Computed values

MGGAC predicts that the (001) surface plane of potassium uranate [I4/mmm, tetragonal] (19.8 Å film) has an E_vac − E_VBM of 4.28 eV.

DFT-HSE06 predicts that lead replacing chromium (Pb_Cr) (site 2 of 2) in GeCr₂VSe₆ [R3, rhombohedral] (1 in 8) has a total spin moment per cell of 26.03 Bohr magnetons and a maximum local spin moment of 3.183 Bohr magnetons.

DFT-HSE06 predicts that Nb4ZnAlC2 [P-6m2] has an electronic DOS in a window of about ±0.4 eV centered on the Fermi energy of 0.357 states/eV per atom.

HSEsol gives the (100) surface of Ba2As [I4/mmm] (4.9 Å film) a calculated bandgap of 0.00 eV.

DFT-r2SCAN gives a neutral potassium vacancy (V_K) in KTlCl₂ (potassium thallium chloride) [R-3m, rhombohedral] (28-atom cell, from the pure elements) a defect formation enthalpy ΔH_f of 4.91 eV.

DFT-PBEsol predicts that Nb₄ZnSnC₂ (niobium zinc tin carbide) [P-6m2, hexagonal] has a B_0 of 174 GPa.

DFT-PBEsol gives the (010) surface plane of intermetallic PtPd₅ [C2/m, monoclinic] (4.1 Å film) a surface formation energy of 2.02 J/m².

DFT-r2SCAN gives a 2D slab of Pb₂SrO₂Cl₂ [C2/m, monoclinic] (3 layers) an electron effective mass m* of 0.54 m_0.

DFT-PBEsol gives gold replacing platinum (Au_Pt) in intermetallic PtAg₃ [Pm-3m, cubic] (1 in 8) an electronic DOS in a window of about ±0.4 eV centered on the Fermi energy of 0.304 states/eV per atom.

DFT-HSE06 predicts that the (11-20) surface plane of intermetallic Co₄PdNi [P3m1, trigonal] (3.8 Å film) has a calculated bandgap of 0.00 eV.

MACE-MPA-0 (machine-learned potential) predicts that cobalt replacing manganese (Co_Mn) (3-fold site) in Mn₂₃C₆ (manganese carbide) [Fm-3m, cubic] (1 in 23) has a ΔE_sub of 0.45 eV.

BEEF-vdW predicts that Sc2In2AlGa2N7 [Cm] (remark: doubtful) has a reciprocal of the direction-averaged inverse hole effective mass of 0.944 m_0.

DFT-r2SCAN gives Cd substituting for Pd (site 4 of 4) in Nb2Pd9In [P4/mmm] (1 in 18) a ΔE_sub of 1.28 eV.

DFT-PBEsol gives intermetallic WMo₂Ru₅ [Fmm2, orthorhombic] an a of 5.498 angstrom, a cell parameter along the b axis of 8.759 angstrom, a unit-cell parameter c of 9.377 angstrom, a D_calc of 12.96 g/cc, an average nearest-neighbour interatomic distance of 2.630 angstrom and an avg. distance from Mo to its 12 NNs of 2.716 angstrom.

DFT-PBEsol predicts that Co3Ga2 [P4/mmm] has a volume per atom of 11.3 A^3/atom.

DFT-r2SCAN gives hafnium replacing zirconium (Hf_Zr) (10-fold site) in Zr₂CuSi₄ (zirconium copper silicide) [Cmcm, orthorhombic] (25% Hf) an electronic DOS in a window of about ±0.4 eV centered on the Fermi energy of 0.259 states/eV per atom.

optPBE-vdW gives tellurium replacing antimony (Te_Sb) (next to 3 Ga and 1 In) in Ga₇InP₆Sb₂ [Pm, monoclinic] (1 in 4) (remark: doubtful: it includes the strain energy of another functional's geometry) a ΔE_sub of 0.20 eV.

DFT-r2SCAN predicts that a neutral aluminum vacancy (V_Al) in intermetallic Ir₇Al [Fm-3m, cubic] (32-atom cell) (remark: doubtful) has an electronic DOS in a window of about ±0.4 eV centered on the Fermi energy of 0.750 states/eV per atom.

HSE12s predicts that Hg substituting for Zn in YRuZn2 [I4/mmm] (1 in 16) has an electronic DOS in a window of about ±0.4 eV centered on the Fermi energy of 0.267 states/eV per atom.

HISS predicts that the (010) surface plane of intermetallic Nb₈Fe [Fmmm, orthorhombic] (4.8 Å film) (remark: doubtful: it includes the strain energy of another functional's geometry) has a surface formation energy of 2.67 J/m².

DFT-r2SCAN gives the (001) surface plane of MgRuO₄ (magnesium ruthenium oxide) [P2₁/c, monoclinic] (5.0 Å film) an average nearest-neighbour interatomic distance of 1.828 angstrom, a slab thickness between the outermost nuclei of 4.323 angstrom and a separation of the closest pair of atoms of 1.739 angstrom.

HISS gives the (100) surface plane of Fr₅AuBr₄ (francium gold bromide) [I4/mmm, tetragonal] (5.2 Å film) an electron affinity (EA) of 1.36 eV.

HISS gives hafnium replacing copper (Hf_Cu) in L12 Cu₃Pt (1 in 24) an electronic DOS in a window of about ±0.4 eV centered on the Fermi energy of 0.181 states/eV per atom.

optB88-vdW predicts that a neutral selenium-on-tellurium antisite defect (Se_Te) in In₅Te₂SeS₂ [C2/m, monoclinic] (30-atom cell) has an electronic DOS in a window of about ±0.4 eV centered on the Fermi energy of 0.389 states/eV per atom.

HISS gives the (100) surface of Tl5BiTe4 [C2/m] (9.6 Å film) a calculated bandgap of 0.99 eV.

r²SCAN+SOC gives a neutral titanium vacancy (V_Ti) (site 2 of 3) in Ti₅TaC₅ (titanium tantalum carbide) [P-1, triclinic] (33-atom cell) an electronic DOS in a window of about ±0.4 eV centered on the Fermi energy of 0.352 states/eV per atom.

DFT-r2SCAN gives silver replacing calcium (Ag_Ca) in MnCaC₂O₆ [R-3, rhombohedral] (1 in 4) a total spin moment per cell of 19 Bohr magnetons and a maximum local spin moment of 4.550 Bohr magnetons.

DFT-r2SCAN predicts that Co2Ni3Pt5Cu6 [P1] has a volume per atom of 12.7 A^3/atom.

MS0 predicts that a neutral cadmium vacancy (V_Cd) (site 2 of 4) in Cd₅Hg₃Te₈ (cadmium mercury telluride) [P-4, tetragonal] (32-atom cell) has a calculated width of the largest electronic gap close to E_F of 0.386 eV and a calculated E_gap (HOMO-LUMO) of 0.000 eV.

WC gives a (001) slab of MgZrSb (magnesium zirconium antimonide) (about 7 Å thick (on the ordered crystal's own axes), with Y for the outermost Mg) a vacuum work function of 2.65 eV.

SevenNet-0 (machine-learned potential) gives silicon at a substitutional site (Si_Ni) in hcp nickel [P6₃/mmc, hexagonal] (1 in 36) a ΔE_sub of -1.57 eV.

DFT-r2SCAN gives GaAgMg₂SeS₃ [Cm, monoclinic] an E_onset (α = 10 μm⁻¹) of 3.441 eV, a reflectance at 589 nm of 17.49 %, a real refractive index (589 nm) of 2.438, an optical extinction coefficient at a wavelength of 589 nm of 0.000, a real refractive index (193 nm) of 2.623 and an optical extinction coefficient at a wavelength of 193 nm of 1.435.